## amorphous HfO2 layer between TiN(001) electrodes, interface no. 2
r2SCAN results
remark: one small model of the interface; the same calculation in HSE06 failed its lab check
electron barrier from the Fermi level to the oxide's CBM: 0.75 eV

## Si27C18O45H54 supercell representing low-k OSG (SiCOH) with 2 terminal methyls per 3 Si, reaction Si-CH3 + H2 → Si-H + CH4 of one molecule with one Si-CH3 bond, in the activated complex, from one site chosen for its low-lying saddle point, scissile bond 1.83 Å, target Si with a first shell of 3 O and 1 C, leaving C with 3 H and 1 Si at 110°, 111° and 113° to the scissile bond
r²SCAN+rVV10 results
remark: the glass is a bond-switching model; other bonds change too
imaginary wavenumber with the rest of the glass held still: 1309 cm-1
distance from the attacked Si to the leaving C: 2.15 Å
distance from the attacked Si to the molecule's attacking H: 1.66 Å
distance from the molecule's attacking H to the transferred H: 1.12 Å
distance from the leaving C to the transferred H: 1.37 Å

## bare cubic TaN(100), removal of one surface atom as Ta(g), 0.77 nm² supercell
r²SCAN+rVV10 results
remark: not checked against measurements; an upper bound
removal energy (at the easiest site found, with any ligands taken from the surface): 9.05 eV

## gaseous Nb(SH)3, name: tris(sulfanyl)niobium
binary-encounter-Bethe (BEB) theory on Hartree-Fock orbitals with an ωB97M-V threshold results
remark: not checked against measurements; Hartree-Fock's electronic state may differ from DFT's
electron-impact ionization rate coefficient (Maxwellian electrons, kT = 2 eV): 7.2e-16 m³/s
electron-impact ionization rate coefficient (Maxwellian electrons, kT = 3 eV): 5.1e-15 m³/s
electron-impact ionization rate coefficient (Maxwellian electrons, kT = 5 eV): 3e-14 m³/s
electron-impact ionization rate coefficient (Maxwellian electrons, kT = 10 eV): 1.4e-13 m³/s

## non-crystalline InGaZnO4, O atom (bonded to 1 In, 1 Ga and 2 Zn at 1.88 to 2.45 Å), defect-free, melt-quenched sample 3
HSE06 on r²SCAN geometries results
remark: such values missed their lab check; a learned potential made the glass
quadrupole coupling C_Q of ¹⁷O: 1.90 MHz

## gaseous Sc(dmap)3, dmap: 1-dimethylamino-2-propoxo
PBE0-D3(BJ) results
dipole moment: 2.67 D
HOMO energy: -6.31 eV
theoretical HOMO-LUMO gap: 6.02 eV
zero-point energy: 1361.5 kJ/mol
standard entropy at 298 K: 726 J/(mol K)
harmonic wavenumber of the strongest infrared band: 1186 cm-1

## Si, lithium at an interstitial site, N_defect = 1e20 cm^-3, charge state +1, free-carrier scattering omitted
r²SCAN + T-matrix and Boltzmann transport results
remark: this method missed its lab check on dopants that give free carriers
mean phonon-defect scattering rate (1 THz): 0.0075 ns⁻¹
mean phonon-defect scattering rate (1.5 THz): 0.043 ns⁻¹
mean phonon-defect scattering rate (2 THz): 0.16 ns⁻¹
mean phonon-defect scattering rate (3 THz): 1.4 ns⁻¹
mean phonon-defect scattering rate (4 THz): 14 ns⁻¹
mean phonon-defect scattering rate (6 THz): 37 ns⁻¹

## β-Si3N4(0001) with 6.0 OH and 6.0 NH per nm², reaction O-H* + Mo(MeCp)(CO)2(NO) → O-Mo(CO)2(NO)* + MeCpH (Mo(MeCp)(CO)2(NO) = dicarbonyl(methylcyclopentadienyl)(nitrosyl)molybdenum), 1.50 nm² cell
optB88-vdW//r²SCAN+rVV10 results
remark: r2SCAN+rVV10 missed its lab check on barriers; a higher saddle may lie on the way; an unconfirmed saddle; the slab has a lower form
activation barrier (from the adsorbed state): 1.52 eV
transition-state energy (relative to the separated reactants): 0.62 eV